Simulation summary

compound; symmetry; system; method; remark; result
amorphous InGaZnO4; -; "O atom (bonded to 2 In, 1 Ga and 1 Zn; 3.78 Å from the defect) at interstitial H (charge +1; as a hydroxyl; nearest metals Zn at 2.2 Å, Ga at 2.4 Å, In at 2.7 Å, Ga at 2.8 Å and In at 2.9 Å)"; r2SCAN; "such values missed their lab check; a learned potential made the glass"; "¹⁷O quadrupolar coupling constant C_Q -3.12 MHz; EFG tensor asymmetry 0.39"
the gas-phase dissociative electron attachment e⁻ + BMe2F → BMe2 + F⁻; -; -; r²SCAN-D4//ωB97X-D3(BJ); not checked against measurements; thermodynamic threshold energy at 0 K 3.84 eV
the reaction cyclo[CH2CH2CH2CH2CH2]* → cyclo[CH2CH2CH2CH2CH]* + H* on Si-terminated MnP-type RhSi(011) (axes b < a < c); -; -; RPBE//rev-vdW-DF2; -; TS energy vs. gas-phase reactant 1.51 eV
Ru; P63/mmc; free-standing 0.47 nm thick (10-10) film, 4 atomic layers, both faces Ru-terminated and cut 0.78 Å above the next layer, 300 K, current along [0001]; r2SCAN; not checked against measurements; "ballistic conductance per unit width 11.7 G₀/nm; G_ballistic/A 1.94 ×10¹⁵ S/m²; ballistic conductance per unit area relative to bulk 1.15; ratio of electrical conductivity to that of the bulk for a common constant relaxation time 0.755"
otherwise clean GaAs(111)B-2×2; -; reaction CH3* → CH3(g) (desorption of a radical) at a surface As adatom, with a bare neighbouring As atom, 1.66 nm² surface cell; RPBE//r²SCAN+rVV10; not checked against measurements; desorption energy (E_des) 0.66 eV
gas-phase reaction AlH2(OMe) → AlH2 + OMe; -; -; a collision-limit estimate on ωB97M-V//PBE0-D3(BJ); not checked against measurements; "upper-bound log10 k(p→∞) at 200 °C, with k in s⁻¹ -35.4; upper-bound log10 k(p→∞) at 300 °C, with k in s⁻¹ -26.2; upper-bound log10 k(p→∞) at 400 °C, with k in s⁻¹ -19.6"
the gas-phase reaction GeMeF3 → GeF3 + Me; -; -; a collision-limit estimate on CCSD(T)//PBE0-D3(BJ); not checked against measurements; "upper-bound log10 k(p→∞) at 200 °C, with k in s⁻¹ -22.4; upper-bound log10 k(p→∞) at 300 °C, with k in s⁻¹ -15.3; upper-bound log10 k(p→∞) at 400 °C, with k in s⁻¹ -10.3"
amorphous Si3N4 with 4.3 NH2 and 4.3 NH per nm²; -; "reaction N-H* + RuCp2 → N-Ru(C5H5)* + CpH (RuCp2 = bis(cyclopentadienyl)ruthenium) at a full inhibitor layer of butanal (bound by butanal → C4H8O*; 0.9 per nm²), 1.16 nm² cell"; HSE06-D3(BJ)//r²SCAN+rVV10; "not checked against measurements; its edge-sharing tetrahedra may be unusually reactive; one patch of a glass that a learned potential made; the slab has a lower form"; "TS energy relative to separated reactants 1.70 eV; activation barrier relative to the adsorbed state 2.69 eV; transition-state energy difference between the inhibited and uninhibited surfaces (inhibited − uninhibited, each at its best site) -0.16 eV; energy change of reaction from isolated reactants to adsorbed products 0.97 eV; reaction energy from the separated reactants to the separated products 2.07 eV"
cluster of 5 Co atoms on a MoSe2 monolayer; -; most stable three-dimensional or standing geometry; r²SCAN+rVV10; -; "minimum Co-Co interatomic distance in the cluster 2.25 Å; min. distance to a surface selenium atom 2.26 Å; net Bader charge of the cluster 0.79 e; μ_spin(cluster), Hirshfeld 9.1 μ_B; adhesion energy relative to the free cluster frozen in its supported geometry (positive = bound) 3.57 eV"
scandium rhodium germanide (ScRhGe); Pnma; DFT-r2SCAN optimised structure, b0 < a0 < c0; PBEsol; -; ballistic-limit conductance per cross-sectional area, current crossing the (111) plane 0.310 ×10¹⁵ S/m²
homoepitaxial Mo adatom on Mo(100); -; -; RPBE; "the same calculation in r2SCAN+rVV10 missed its lab check on barriers; probably depends on the cell's size"; "ΔE_hop, easy direction 1.773 eV; energy barrier for the exchange mechanism with a surface atom 1.562 eV"
nonpolar o-phase (Pbcn) HfO2 (100) film with 6 layers of metal ions and vacuum on both sides; -; indices based on a 4.9 × 5.7 × 5.2 Å unit cell, -3% in-plane biaxial strain, no adsorbates; HSE06 on r²SCAN+rVV10 geometries; not checked against measurements; total energy of the uncleaved crystal at matching strain relative to that of undeformed monoclinic bulk (space group P21/c) 114.3 meV per cation
amorphous oxide with a metal composition of In:Ga:Zn = 4:1:1; -; "In atom (neighbours O at 2.14, 2.18, 2.19, 2.22, 2.24 and 2.38 Å; nearest metal Zn at 3.00 Å; 4.98 Å from the defect) at an O vacancy (charge +1; the missing O was bonded to 2 In and 1 Ga; nearest metals In at 1.5 Å, Ga at 2.6 Å, In at 2.7 Å, Zn at 3.2 Å and In at 4.7 Å)"; LAK on r²SCAN geometries; "not checked against measurements; a learned potential made the glass; the isotropic part lacks core polarization; this form is never the stable one in HSE06"; "A_iso(¹¹⁵In) 51.1 MHz; smallest-magnitude principal value of the ¹¹⁵In hyperfine tensor 48.7 MHz; second-strongest principal hyperfine coupling to the indium-115 nucleus 48.9 MHz; principal hyperfine parameter Aii of ¹¹⁵In (largest in magnitude) 55.8 MHz"
amorphous In-Ga-Zn oxide (In:Ga:Zn = 2:1:1); -; "O atom (bonded to 2 In, 1 Ga and 1 Zn; 3.46 Å from the defect) at an O vacancy (charge +2; the missing O was bonded to 1 In, 1 Ga and 1 Zn; nearest metals Ga at 2.1 Å, Zn at 2.1 Å, In at 2.3 Å, In at 3.7 Å and In at 3.8 Å)"; r2SCAN; "such values missed their lab check; a learned potential made the glass"; "¹⁷O quadrupolar coupling constant C_Q 1.65 MHz; EFG tensor asymmetry 0.46"
the aqueous cleavage of the Si-O bond of SiF3-OSi(OH)3 (a cluster model of SiO2) by H3PO4; -; 3 further explicit waters, etchant at 1 mol/L, associative path; ωB97M-V/C-PCM//B3LYP-D4; "this method missed its lab check; the change with temperature is unreliable"; "log10(k_Eyring/s⁻¹) per bond at 80 °C with 1 mol/L etchant 3.6; log10(k_Eyring/s⁻¹) per bond at 160 °C with 1 mol/L etchant 3.1"
cubic In2O3; -; nitrogen incorporated on the oxygen sublattice (N_{O}), zero net charge, N↑ − N↓ = 1; r2SCAN; -; "N–In distance (4th nearest In atom) 2.44 Å; bond-stretching force constant k between N and its 4th closest In atom -0.1 eV/Å²"